Calculated properties

compound	space group	system	method	remark	surface formation energy [J/m2]	measured
Ru2CoNi	#47	(110) surface plane, thickness t = 8.4 Å	DFT (PBE)	doubtful: it includes the strain energy of another functional's geometry	2.10	-
SrSnP	#129	(100) surface plane, thickness t = 10.8 Å	DFT (PBEsol)	-	0.75	-
PdAuSn8	#21	(010) surface plane, thickness t = 5.8 Å	DFT (PBEsol)	-	0.39	-
AgInSn	#156	(11-20) surface plane, thickness t = 8.7 Å	DFT-LDA	doubtful: it includes the strain energy of another functional's geometry	0.58	-
CaZrS3	#62	(010) surface plane, thickness t = 7.4 Å	DFT-LDA	doubtful: it includes the strain energy of another functional's geometry	0.86	-
Li2ZrMoO6	#148	(11-20) surface plane, thickness t = 5.1 Å	DFT-LDA	-	0.82	-
HfTiO4	#109	(110) surface plane, thickness t = 9.4 Å	DFT (PBEsol)	-	1.03	-
Ag2CdSn	P21/m	(010) surface, 7.2 Å film	DFT (PBE)	-	0.47	-
In2Ga3As5	#160	(11-20) surface plane, thickness t = 6.2 Å	r²SCAN+D3(BJ)	doubtful: it includes the strain energy of another functional's geometry	0.78	-
Cu2TlTe2	#139	(101) surface plane, thickness t = 11.7 Å	r2SCAN meta-GGA	doubtful: it includes the strain energy of another functional's geometry	0.26	-
hcp Ir	#194	(10-10) surface plane, thickness t = 14.3 Å	DFT (PBE)	-	2.28	-
C40 NbSi2	P6222	(0001) surface, 6.6 Å film	r2SCAN meta-GGA	doubtful: it includes the strain energy of another functional's geometry	2.35	-
HfZrSi2	#26	(010) surface plane, thickness t = 15.7 Å	DFT (PBE)	doubtful: it includes the strain energy of another functional's geometry	2.27	-
bcc Nb	-	(111) surface plane, thickness t = 3.8 Å	optB88-vdW	doubtful: it includes the strain energy of another functional's geometry	2.60	Nb (Im-3m): mean surface energy 2.1 J/m² (high temperature, near melting point)
InGaSe2	#123	(110) surface plane, thickness t = 8.5 Å	DFT (PBEsol)	-	0.33	-
rutile GeO2	#136	(101) surface plane, thickness t = 9.7 Å	r2SCAN meta-GGA	-	1.76	-